First-principles data

NaO₃At [#161] by r²SCAN → formation energy -1.01 eV per atom
ordered Hf₀.₇₅Ti₀.₂₅N [#65] by r²SCAN → formation energy -1.88 eV per atom
Al₂NiTi [#123] by rSCAN (remark: doubtful: it includes the strain energy of another functional's geometry) → formation energy -0.50 eV per atom
GaCuSeS [#24] by HSE06 → formation energy -0.68 eV per atom
Ga₂CuNaO₄ [#187] by PBEsol → formation energy -1.48 eV per atom
LiICl₂ [#166] by PBEsol (remark: doubtful: it relaxed to a cell whose proportions differ from the given one's by over 8%) → formation energy -0.85 eV per atom
Sc2TiTe4 [Cmmm] by PBEsol → formation energy -1.04 eV per atom
SnCu₂Ba [#166] by PBEsol → formation energy -0.26 eV per atom
Pt₃Cu₂ [#164] by HSE06 (remark: doubtful: it includes the strain energy of another functional's geometry) → formation energy 0.13 eV per atom
ordered In₀.₆₂₅Al₀.₃₇₅P₀.₅Sb₀.₅ [#160] by MS-PBEl (remark: doubtful: it includes the strain energy of another functional's geometry) → formation energy -0.19 eV per atom
SrRh2SiAs [I4mm] by r²SCAN → formation energy -0.95 eV per atom
Mo2Nb3N5 [P-6m2] by WC (remark: doubtful: it includes the strain energy of another functional's geometry) → formation energy -1.20 eV per atom
Mn₂N (dimanganese nitride) [#194] by LAK → formation energy 0.37 eV per atom
Ag₂MgSiS₄ [#82] by r²SCAN+rVV10 → formation energy -0.82 eV per atom
Al₂Mg₆Sr [#123] by r²SCAN → formation energy -0.08 eV per atom
Al₂IrPt [#119] by RPA@r²SCAN → formation energy -0.77 eV per atom
Cd3Zn2Te5 [I-4m2] by LDA (remark: doubtful: it includes the strain energy of another functional's geometry) → formation energy -0.34 eV per atom
GaNb₂Ti [#131] by PBEsol → formation energy -0.26 eV per atom
ordered Ga₀.₅Al₀.₅As₀.₅Sb₀.₅ [#156] by PBEsol → formation energy -0.22 eV per atom
Zn₂PdHf [#123] by N12 → formation energy -0.29 eV per atom
Hf₂N₂S [#164] by LDA → formation energy -2.08 eV per atom
Sn₃Pt₃LaBa₂ [#155] by r²SCAN → formation energy -0.89 eV per atom
MnFePt [Imm2] by PBEsol (remark: not the ground state) → formation energy 0.00 eV per atom
LiBaSb [P63/mmc] by PET-OMat-S (machine-learned potential) → formation energy -0.94 eV per atom